First-principles data

Within HSE06 on r²SCAN geometries, a Zn atom (bonded to 4 O; 3.38 Å from the defect) at an O vacancy holding one H (charge +1; as H on metal; the missing O was bonded to 3 In; nearest metals In at 1.9 Å, In at 2.1 Å, In at 2.1 Å, Zn at 3.2 Å and Zn at 3.4 Å) in amorphous InGaZnO4 with a low mass density of 4.75 g cm⁻³ (remark: such values missed their lab check; a learned potential made the glass) is found to have a quadrupole coupling C_Q of ⁶⁷Zn of 37.1 MHz.
Within LAK on r²SCAN geometries, a Zn atom (bonded to 5 O; 3.64 Å from the defect) at interstitial H (charge +1; as a hydroxyl; nearest metals Zn at 2.2 Å, In at 2.5 Å, In at 2.6 Å, In at 2.7 Å and In at 2.9 Å) in a-InGaZnO (In:Ga:Zn = 10:1:1) (remark: such values missed their lab check; a learned potential made the glass) is found to have a quadrupole coupling C_Q of ⁶⁷Zn of 20.2 MHz.
Within r2SCAN meta-GGA, a Zn atom (bonded to 4 O at 1.91 to 2.31 Å) in a-InGaZnO (In:Ga:Zn = 1:1:2) (quenched structure 5, no defects) (remark: such values missed their lab check; a learned potential made the glass) is found to have a quadrupole coupling C_Q of ⁶⁷Zn of 36.3 MHz and a field-gradient asymmetry η of 0.46.
A Zn atom (bonded to 5 O; 3.29 Å from the defect) at an O vacancy (charge 0; the missing O was bonded to 1 In, 1 Ga and 2 Zn; nearest metals Ga at 1.6 Å, Zn at 1.7 Å, In at 2.4 Å, Zn at 2.6 Å and Zn at 3.3 Å) in a-InGaZnO (In:Ga:Zn = 1:1:4) was studied in HSE06 on r²SCAN geometries (remark: such values missed their lab check; a learned potential made the glass; the sign means little, as η is near 1), where its quadrupole coupling C_Q of ⁶⁷Zn equals 26.6 MHz.
Within HSE06 on r²SCAN geometries, a Zn atom (bonded to 3 O; to 4 O without the defect; 2.45 Å from the defect) at an O vacancy (charge 0; the missing O was bonded to 1 In, 1 Ga and 1 Zn; nearest metals Ga at 1.7 Å, In at 1.8 Å, Zn at 2.5 Å, Zn at 3.3 Å and Zn at 3.5 Å) in a-InGaZnO (In:Ga:Zn = 1:3:6) (remark: such values missed their lab check; a learned potential made the glass) is found to have a quadrupole coupling C_Q of ⁶⁷Zn of 45.9 MHz.
A Zn atom (bonded to 4 O at 1.93 to 2.10 Å) in a-InGaZnO (In:Ga:Zn = 2:1:3) (quenched structure 2, no defects) was studied in r²SCAN with semicore states (remark: such values missed their lab check; a learned potential made the glass; the sign means little, as η is near 1), where its quadrupole coupling C_Q of ⁶⁷Zn equals -19.8 MHz.
A Zn atom (neighbours O at 1.97, 1.99 and 2.05 Å; H at 1.63 Å; nearest metal Zn at 2.85 Å; 1.63 Å from the defect) at an O vacancy holding two H (charge 0; as two H on metals; the missing O was bonded to 1 In, 1 Ga and 2 Zn; nearest metals Zn at 2.0 Å, Zn at 2.0 Å, Ga at 2.5 Å, In at 2.8 Å and Zn at 3.1 Å) in a-InGaZnO (In:Ga:Zn = 2:1:2) was studied in LAK on r²SCAN geometries (remark: such values missed their lab check; a learned potential made the glass; includes a lasting rearrangement of the glass), where its quadrupole coupling C_Q of ⁶⁷Zn equals 27.3 MHz and its field-gradient asymmetry η equals 0.29.
Within HSE06 on r²SCAN geometries, a Zn atom (bonded to 3 O; to 4 O without the defect; 2.38 Å from the defect) at an O vacancy (charge +2; the missing O was bonded to 1 Ga and 2 Zn; nearest metals Zn at 2.4 Å, Ga at 2.5 Å, Zn at 2.7 Å, Zn at 3.0 Å and Zn at 3.4 Å) in a-InGaZnO (In:Ga:Zn = 5:1:3) (remark: such values missed their lab check; a learned potential made the glass; includes a lasting rearrangement of the glass) is found to have a quadrupole coupling C_Q of ⁶⁷Zn of 57.1 MHz.
A Zn atom (bonded to 4 O; 3.51 Å from the defect) at an O vacancy holding one H (charge +1; as H on metal; the missing O was bonded to 1 In and 3 Zn; nearest metals Zn at 1.9 Å, In at 2.1 Å, Zn at 2.3 Å, Zn at 2.8 Å and Zn at 3.2 Å) in In-Zn-O in the amorphous phase (In:Zn at. ratio 1:3) was studied in r2SCAN meta-GGA (remark: such values missed their lab check; a learned potential made the glass), where its quadrupole coupling C_Q of ⁶⁷Zn equals 17.7 MHz and its field-gradient asymmetry η equals 0.57.
Within r2SCAN meta-GGA, a Zn atom (bonded to 4 O; 2.71 Å from the defect) at interstitial H (charge -1; as a hydroxyl; nearest metals Zn at 2.5 Å, Zn at 2.5 Å, Zn at 2.7 Å, In at 2.9 Å and Zn at 3.1 Å) in In-Zn-O in the amorphous phase (In:Zn at. ratio 1:2) (remark: such values missed their lab check; a learned potential made the glass; it may ionize in a larger cell; metals trap two of the electrons, and in HSE06 such forms are almost never as stable as charge +1; includes a lasting rearrangement of the glass) is found to have a quadrupole coupling C_Q of ⁶⁷Zn of -22.2 MHz and a field-gradient asymmetry η of 0.61.
Within r²SCAN with semicore states, a Zn atom (bonded to 4 O at 1.88 to 2.20 Å) in Ga-Zn-O in the amorphous phase (Ga:Zn at. ratio 2:1) (quenched structure 2, no defects) (remark: such values missed their lab check; a learned potential made the glass) is found to have a quadrupole coupling C_Q of ⁶⁷Zn of 26.2 MHz.
Within LAK on r²SCAN geometries, a Zn atom (bonded to 4 O; 3.51 Å from the defect) at interstitial H (charge -1; as a hydroxyl; nearest metals In at 2.6 Å, Zn at 2.6 Å, In at 2.6 Å, Zn at 2.7 Å and In at 2.9 Å) in In-Zn-O in the amorphous phase (In:Zn at. ratio 1:1) (remark: such values missed their lab check; a learned potential made the glass; it may ionize in a larger cell; metals trap two of the electrons, and in HSE06 such forms are almost never as stable as charge +1) is found to have a quadrupole coupling C_Q of ⁶⁷Zn of 11.4 MHz.
Within LAK on r²SCAN geometries, a Zn atom (bonded to 4 O at 1.87 to 2.01 Å) in a-InGaZnO (In:Ga:Zn = 3:1:2) (quenched structure 5, no defects) (remark: such values missed their lab check; a learned potential made the glass) is found to have a quadrupole coupling C_Q of ⁶⁷Zn of -14.1 MHz.
A Zn atom (bonded to 5 O at 1.95 to 2.21 Å) in a-InGaZnO (In:Ga:Zn = 1:3:2) (quenched structure 2, no defects) was studied in r2SCAN meta-GGA (remark: such values missed their lab check; a learned potential made the glass), where its quadrupole coupling C_Q of ⁶⁷Zn equals -29.6 MHz and its field-gradient asymmetry η equals 0.79.
A Zn atom (bonded to 5 O; to 4 O without the defect; 2.76 Å from the defect) at interstitial H (charge -1; as a hydroxyl; nearest metals Zn at 2.3 Å, Zn at 2.4 Å, Zn at 2.8 Å, Zn at 2.8 Å and In at 2.8 Å) in a-InGaZnO (In:Ga:Zn = 5:1:6) was studied in r2SCAN meta-GGA (remark: such values missed their lab check; a learned potential made the glass; it may ionize in a larger cell; metals trap two of the electrons, and in HSE06 such forms are almost never as stable as charge +1; includes a lasting rearrangement of the glass), where its quadrupole coupling C_Q of ⁶⁷Zn equals 9.4 MHz and its field-gradient asymmetry η equals 0.76.
Within LAK on r²SCAN geometries, a Zn atom (bonded to 4 O at 1.94 to 2.47 Å) in Ga-Zn-O in the amorphous phase (Ga:Zn at. ratio 1:2) (quenched structure 2, no defects) (remark: such values missed their lab check; a learned potential made the glass) is found to have a quadrupole coupling C_Q of ⁶⁷Zn of 39.8 MHz.
A Zn atom (bonded to 5 O; 3.71 Å from the defect) at interstitial H (charge -1; as a hydroxyl; nearest metals Ga at 2.4 Å, Ga at 2.5 Å, Zn at 2.5 Å, Ga at 2.7 Å and Ga at 2.9 Å) in Ga-Zn-O in the amorphous phase (Ga:Zn at. ratio 1:1) was studied in HSE06 on r²SCAN geometries (remark: such values missed their lab check; a learned potential made the glass; metals trap two of the electrons, and in HSE06 such forms are almost never as stable as charge +1; includes a lasting rearrangement of the glass), where its quadrupole coupling C_Q of ⁶⁷Zn equals 13.3 MHz.
A Zn atom (bonded to 4 O at 1.89 to 1.99 Å) in a-InGaZnO (In:Ga:Zn = 2:2:1) (quenched structure 6, no defects) was studied in r²SCAN with semicore states (remark: such values missed their lab check; a learned potential made the glass; the sign means little, as η is near 1), where its quadrupole coupling C_Q of ⁶⁷Zn equals -12.7 MHz.